Relaxed structures from a DFT study of a free-standing 0.47 nm diameter [110] nanowire of Al3Ti (I4/mmm); D022 structure, 6 atoms per repeat

They can include metastable forms, forms that only their symmetry keeps from distorting, and reference structures, such as a clean host or a free molecule. Many lattices were held, and may come from another functional.

A wire (4 Al and 2 Ti atoms), relaxed in PBEsol:
6
Lattice="5.4055 0 0 0 14.1 0 0 -7.05 12.211" pbc="T F F"
Ti 0 2.646 5.278
Ti 2.703 4.404 5.278
Al 2.703 1.839 5.694
Al 0 5.211 5.694
Al 1.351 3.525 7.345
Al 4.054 3.525 7.345

A wire (4 Al and 2 Ti atoms), relaxed in r2SCAN:
6
Lattice="5.4055 0 0 0 14.1 0 0 -7.05 12.211" pbc="T F F"
Ti 0 2.583 5.279
Ti 2.703 4.466 5.28
Al 2.703 1.866 5.706
Al 0 5.184 5.706
Al 1.352 3.525 7.331
Al 4.054 3.525 7.331

A wire (4 Al and 2 Ti atoms, spin-polarized), relaxed in r2SCAN:
6
Lattice="5.4055 0 0 0 14.1 0 0 -7.05 12.211" pbc="T F F"
Ti 0 2.739 5.144
Ti 2.703 4.316 5.132
Al 2.702 1.82 5.749
Al 0 5.23 5.763
Al 1.358 3.523 7.423
Al 4.048 3.522 7.423
